DFT results

## TiTaCuAu (No. 99)
r2SCAN results
nearest-neighbour Ta–Cu distance: 2.67 Å
nearest-neighbour Cu–Au distance: 2.70 Å
nearest-neighbour Ti–Au distance: 2.73 Å

## Sr2NiIr3Ga4 (No. 115)
r2SCAN results
nearest-neighbour Ir–Ga distance: 2.47 Å
nearest-neighbour Ni–Ga distance: 2.47 Å
nearest-neighbour Sr–Ga distance: 3.27 Å

## CeMoF6 (No. 149)
r2SCAN+U results
nearest-neighbour Mo–F distance: 2.06 Å
nearest-neighbour Ce–F distance: 2.32 Å

## Zr4Cu3 (I4/mmm)
r2SCAN results
NN Cu–Cu separation: 2.58 Å
nearest-neighbour Zr–Cu distance: 2.80 Å